Calculated properties

We ran r²SCAN on a (321)-oriented surface of Mg<sub>3</sub>HfIr<sub>4</sub> (Im-3m) and found that its surface energy is 2.3 J/m².
When a (110)-oriented surface of luzonite Ga<sub>3</sub>AlAs<sub>4</sub> (P-43m) is calculated with r²SCAN, the surface energy is 0.8 J/m².
We ran r²SCAN on a (01-15)-oriented surface of ScAlO<sub>3</sub> (R-3) and found that its surface energy is 1.6 J/m².
When a (01-18)-oriented surface of ZnAlAsSe (R3m) is calculated with r2SCAN+rVV10, the surface energy is 0.8 J/m².
When a (107)-oriented surface of Sr<sub>4</sub>BiNTe (I4mm) is calculated with r2SCAN+rVV10 (remark: may be polar), the surface energy is 0.8 J/m².
When a (101)-oriented surface of Ti<sub>6</sub>ON<sub>2</sub> (P4<sub>2</sub>/mnm) is calculated with r²SCAN, the surface energy is 2.5 J/m².
When a (201)-oriented surface of MgGe<sub>2</sub>O<sub>5</sub> (Pbam) is calculated with r²SCAN, the surface energy is 1.2 J/m².
We ran r²SCAN on a (010)-oriented surface of Ag<sub>3</sub>AsSe<sub>4</sub> (Pmn2<sub>1</sub>) and found that its surface energy is 0.1 J/m².
We ran r²SCAN on a (10-11)-oriented surface of Zr<sub>3</sub>NbCo<sub>8</sub> (R3m) and found that its surface energy is 2.4 J/m².
We ran r²SCAN on the (210) surface of VFe4Co (P4/mmm) and found that its surface energy is 2.8 J/m².
When a (10-14)-oriented surface of ZnHfO<sub>3</sub> (R-3c) is calculated with r²SCAN, the surface energy is 1.4 J/m².
When a (021)-oriented surface of Y<sub>3</sub>GaS<sub>6</sub> (Cmc2<sub>1</sub>) is calculated with r2SCAN+rVV10, the surface energy is 0.8 J/m².
We ran r2SCAN+rVV10 on a (110)-oriented surface of MgGa<sub>2</sub>SnN<sub>4</sub> (Pmn2<sub>1</sub>) and found that its surface energy is 1.8 J/m².
We ran r²SCAN on a (11-24)-oriented surface of VPtAl (P6<sub>3</sub>/mmc) and found that its surface energy is 1.8 J/m².
When a (131)-oriented surface of Pd<sub>5</sub>Au (Cmmm) is calculated with r2SCAN+rVV10, the surface energy is 1.8 J/m².
When a (211)-oriented surface of HoFeCo (Imma) is calculated with r²SCAN, the surface energy is 1.7 J/m².
When the (20-21) surface of GaTi4N3 (P63/mmc) is calculated with r²SCAN, the surface energy is 2.3 J/m².
When a (101)-oriented surface of K<sub>2</sub>AlHF<sub>4</sub> (P4/mmm) is calculated with r²SCAN, the surface energy is 0.4 J/m².
When a (211)-oriented surface of GaAl<sub>3</sub> (Pm-3m) is calculated with r2SCAN+rVV10, the surface energy is 1.0 J/m².
When a (011)-oriented surface of K<sub>2</sub>Te<sub>3</sub> (Cmc2<sub>1</sub>) is calculated with r2SCAN+rVV10, the surface energy is 0.3 J/m².
We ran r²SCAN on a (10-1)-oriented surface of Sr<sub>2</sub>LaSbO<sub>6</sub> (P2<sub>1</sub>/c) and found that its surface energy is 1.1 J/m².
We ran r²SCAN on a (11-1)-oriented surface of LiTaSiO<sub>5</sub> (P2<sub>1</sub>/c) and found that its surface energy is 1.1 J/m².
When a (210)-oriented surface of rock-salt SnSb (Fm-3m) is calculated with r²SCAN, the surface energy is 0.5 J/m².
When the (20-21) surface of HfPtAl (P-62m) is calculated with r²SCAN, the surface energy is 2.0 J/m².